First-principles data

When C on O's site next to interstitial H in β-Ga2O3 in C2/m (charge 0, spin 1/2, on the O site with 3 Ga at a mean 1.91 Å, about Cs symmetry, nucleus: O with 3 Ga at 1.84 to 1.94 Å, 3.0 Å from the atom with the most spin, mean of 2 alike) is calculated with DD-PBE0 on HSE06 geometries (remark: this charge is never the stable one), the isotropic hyperfine parameter a for ¹⁷O is -7.13 MHz, the ¹⁷O anisotropic HFCC A_aniso (A∥ = A_iso + 2A_aniso) is -2.68 MHz, the ¹⁷O quadrupolar coupling constant C_Q is 6.71 MHz and the Voronoi atomic spin population ρ is 0.014 electrons.